First-principles data

Calculations on a Si3≡Si• dangling bond near the SiO2/Si(001) interface, model 3 (0.8 Å into the Si from interface 2, total charge 0, reaction: Si• + H2O → Si-OH + H) with RPBE (remark: one path at one site in one model; the bonds that change differ from those named; the released atom ends up bonded, not free; an end point may not be fully relaxed; not checked against measurements) yield a TS energy referenced to the separated reactants, neutral dangling bond and gas-phase H2O of 1.32 eV.